DFT results

ordered Al0.75Ga0.25P (space group No. 215)
functional: DFT-PBE
E_f: -0.58 eV per atom

GaAlAsSb (space group No. 160), Se at the As position (Se_As), under +2% of biaxial strain in the (0001) plane (on the ordered crystal's own axes), 1 in 7
functional: DFT-PBE
substitutional energy: 0.27 eV

TaNb2C3 (space group I4/mmm), (001) surface, 13.5 Å film
functional: DFT-PBE
⟨dNN⟩: 2.181 angstrom
slab thickness d between the centres of the outermost atoms: 11.27 angstrom
closest atom–atom distance: 2.080 angstrom

CoAgAl2 (space group No. 123), Ge at the Al position (Ge_Al), under -2.4% of biaxial strain in the (001) plane (on the ordered crystal's own axes), 12.5% Ge
functional: DFT-PBEsol
near-Fermi-level density of states (DOS, window half-width ≈ 0.4 eV): 0.425 states/eV per atom
degree of spin polarisation around EF: 3.27 %
net spin magnetization integrated over the cell: 1.874 Bohr magnetons
largest local magnetic moment (spin contribution): 0.468 Bohr magnetons

In2GaAlN4 (space group Cm), (010) surface, 8.4 Å film
functional: BLYP
E_vac − E_VBM: 5.09 eV

In2GaAlP4 (space group No. 82), neutral In on the Al site (In_Al), 32-atom cell
functional: DFT-PBEsol
average outward relaxation of the first-neighbor shell around the defect: 0.134 angstrom
max. displacement of host atoms: 0.136 angstrom

HfZr2CN2 (0 1 0) (space group No. 44), 9.2 Å film
functional: DFT-PBE
E_surf: 1.44 J/m^2

Ta3NbC3 (space group No. 8)
functional: PET-OMat-S (machine-learned potential)
V/N: 12.5 A^3/atom

Ge2ZrTiO8 (space group No. 82)
functional: DFT-PBEsol
remark: doubtful
electron band mass: 6.39 m₀

BiSbTe2 (space group P3m1), Mo substituting for Sb (site 3 of 3), 1 in 9
functional: PBE+D3(BJ)
largest local magnetic moment (spin contribution): 2.081 Bohr magnetons

TaFe (space group No. 221)
functional: WC
near-Fermi-level density of states (DOS, window half-width ≈ 0.4 eV): 0.818 states/eV per atom
degree of spin polarisation around EF: 57.41 %
largest local magnetic moment (spin contribution): 1.064 Bohr magnetons

MgSc2N2F2 (space group No. 216)
functional: DFT-PBE
average ε∞: 4.177
n_avg (long-wavelength limit, mean over directions): 2.044
optical anisotropy Δn (ne − no): 0.000

cinnabar CdTe (space group P3121), Mn substituting for Cd, 16.7% Mn
functional: DFT-PBEsol
lattice constant a: 4.494 angstrom
c: 10.21 angstrom
average distance from the impurity site to the 4 nearest atoms: 2.733 angstrom
lattice volume change on a per-atom basis: -2.010 %

GeSi13 (space group No. 160), neutral missing Si atom (v_Si) (site 10 of 13), 42-atom cell
functional: DFT-PBE
average outward relaxation of the first-neighbor shell around the defect: -0.255 angstrom
max. displacement of host atoms: 0.558 angstrom

Zn3SSeTe (0 1 0) (space group No. 8), 6.1 Å film
functional: HSE06@PBE
E_vac − E_VBM: 6.28 eV

TaW2Si6 (space group Fmmm), (001) surface, 20.7 Å film
functional: PET-OMat-S (machine-learned potential)
E_surf: 2.01 J/m^2

ordered Hf0.25Zr0.75O2 (space group No. 121), neutral F in an interstitial position (F_i), 24-atom cell
functional: DFT-PBE
max. displacement of host atoms: 1.132 angstrom

CoNi2Si6 (space group Immm)
functional: DFT-r2SCAN
near-Fermi-level density of states (DOS, window half-width ≈ 0.4 eV): 0.136 states/eV per atom

Al4PAsSb2 (0 1 0) (space group No. 8), 8.3 Å film
functional: DFT-PBEsol
E_surf: 0.63 J/m^2

GeAsSe, neutral missing Se atom (v_Se) in a sheet, 24-atom cell
functional: DFT-PBEsol
remark: doubtful
E_vac − E_VBM: 5.63 eV

Ga2Al2Sb3As (space group R3m)
functional: rev-vdW-DF2
remark: doubtful: it includes the strain energy of another functional's geometry
E_f: -0.20 eV per atom

FeCu2PdN (space group P4/mmm)
functional: DFT-PBE
total magnetic moment per atom: 0.55 μ_B/atom

anatase hafnia, neutral missing Hf atom (v_Hf), 30-atom cell
functional: HSE06@PBE
calculated largest energy gap near the Fermi level: 4.115 eV
calculated electronic gap between occupied and empty levels: 1.719 eV
net spin magnetization integrated over the cell: 4 Bohr magnetons
largest local magnetic moment (spin contribution): 0.376 Bohr magnetons
measured: undoped HfO2 (phase not stated): band gap = 5.8 eV (approximate)

Zn10S6TeSe3 (space group No. 1)
functional: PET-OMat-S+D3(BJ) (machine-learned potential)
K0: 68 GPa

RhCu (space group P-6m2), (11-20) surface, 6.7 Å film
functional: DFT-PBE
calculated band gap: 0.00 eV

cesium dihydrogen phosphate (space group No. 11), neutral missing H atom (v_H) (1-fold site), 32-atom cell
functional: DFT-PBEsol
net spin magnetization integrated over the cell: 1 Bohr magnetons
largest local magnetic moment (spin contribution): 0.462 Bohr magnetons

ordered Ge1.5Si1.5N4 (space group No. 9), B at the Ge position (B_Ge) (site 1 of 3), 1 in 6
functional: SCAN
net spin magnetization integrated over the cell: 1 Bohr magnetons
largest local magnetic moment (spin contribution): 0.240 Bohr magnetons

Pb3Sn2S4Se (space group No. 8), neutral missing Pb atom (v_Pb) (site 2 of 3), 30-atom cell, from the pure elements
functional: DFT-PBE
energy of formation: 1.50 eV

Janus PtSSe, isolated sheet, 4 layers
functional: LDA (VWN)
remark: doubtful
near-Fermi-level density of states (DOS, window half-width ≈ 0.2 eV): 0.165 states/eV per atom

TaGeSi (0 0 1) (space group No. 5), 20.0 Å film
functional: DFT-PBEsol
E_surf: 2.25 J/m^2

LaNbO4 (space group I41/a), (001) surface, 8.8 Å film
functional: DFT-PBEsol
E_vac − E_CBM: 2.99 eV

cadmium sulphide (10-10) (space group No. 194), 13.2 Å film
functional: HSE06@PBE
calculated direct band gap: 1.272 eV
measured: bulk CdS (P63mc): band gap = 2.4 eV (bulk)